Simulation summary

| Compound | Space group | System | Method | Remark | Isotropic part a_iso of the ¹⁸¹Ta hyperfine tensor [MHz] |
|---|---|---|---|---|---|
| polar orthorhombic hafnium oxide | Pca2_1 | substitutional Si on the Hf site next to substitutional Ta on the Hf site, charge -2, spin 1/2, about C1 symmetry, nucleus: Ta with 7 O at 1.99 to 2.34 Å, part of the defect and with the most spin | PBEsol on HSE06 geometries | transition-metal guests' couplings missed their lab check; much of the isotropic part may be the PAW potential's error; the PAW potential made test molecules' isotropic parts too large; the electron may be partly the host's own; the orbital term is left out, and may be large; the isotropic part lacks core polarization | -277 |